Calculated properties

## clean tungsten (110) surface, reaction Mo(CO)6 → Mo(CO)5* + CO* at a full inhibitor layer of octylphosphonic acid (bound by OctPO3H2 → PC8H18O3* + ½ H2; 5.4 per nm²), less one molecule per cell,, 1.48 nm² slab cell, gas phase at 10 Pa
transition-state theory on optB88-vdW//r2SCAN+rVV10 results
remark: not checked against measurements; from a constrained structure, not a true saddle; the final products' energy is unknown; the inhibitors move aside, over an unknown barrier; the reference layer relaxed to a lower form; the top may be a constrained point on the way into the layer; with estimated vibrations
log10 of net reaction events per site per second at 150 °C, disregarding competing reactions: -42.8
log10 of net reaction events per site per second at 250 °C, disregarding competing reactions: -34.8
log10 of net reaction events per site per second at 350 °C, disregarding competing reactions: -29.2

## clean ruthenium (0001) surface, reaction [C6H6N]* + Ru(PhEt)(Et-chd) → [C6H6N]Ru(PhEt)* + Et-chd (Ru(PhEt)(Et-chd) = (1-ethyl-1,4-cyclohexadiene)(ethylbenzene)ruthenium) at a full inhibitor layer of aniline (bound by aniline → C6H6N* + ½ H2; 1.9 per nm²), 1.57 nm² slab cell, gas phase at 10 Pa
transition-state theory on rev-vdW-DF2//r2SCAN+rVV10 results
remark: not checked against measurements; a spectator ligand has slipped on or left its metal; from a constrained structure, not a true saddle; the true top may be higher; with estimated vibrations
log10 of net reaction events per site per second at 150 °C, disregarding competing reactions: -8.7
log10 of net reaction events per site per second at 250 °C, disregarding competing reactions: -7.1
log10 of net reaction events per site per second at 350 °C, disregarding competing reactions: -6.0

## amorphous SiO$_2$ with 4.1 OH per 100 Å² of surface, reaction O-[C3H9Si]* + AlEt3 → O-AlEt2* + [C3H9Si]Et (AlEt3 = triethylaluminium) at a full inhibitor layer of (dimethylamino)trimethylsilane (bound by SiMe3(NMe2) + H* → SiC3H9* + C2H7N; 2.8 per nm²), 1.45 nm² slab cell, gas phase at 10 Pa
transition-state theory on r2SCAN+rVV10 results
remark: not checked against measurements; one patch of a glass that a learned potential made; the slab has a lower form; with estimated vibrations
log10 of net reaction events per site per second at 150 °C, disregarding competing reactions: -18.4
log10 of net reaction events per site per second at 250 °C, disregarding competing reactions: -15.5
log10 of net reaction events per site per second at 350 °C, disregarding competing reactions: -13.6

## amorphous Al$_2$O$_3$ with 7.2 OH per 100 Å² of surface, reaction C6H5S* + H* → PhSH at a full inhibitor layer of benzenethiol (bound by PhSH + OH* → C6H5S* + H2O; 2.7 per nm²), 1.11 nm² supercell
transition-state theory on HSE06-D3(BJ)//r2SCAN+rVV10 results
remark: r2SCAN+rVV10 missed its lab check on layers' densities and losses; one patch of a glass that a learned potential made; other bonds change too; the loss may only thin the layer; the reference surface relaxed to a lower form; the slab has a lower form
log10 of net reaction events per site per second at 150 °C, disregarding competing reactions: 7.9
log10 of net reaction events per site per second at 250 °C, disregarding competing reactions: 9.7
log10 of net reaction events per site per second at 350 °C, disregarding competing reactions: 10.7
log10 of net reaction events per site per second at 450 °C, disregarding competing reactions: 11.2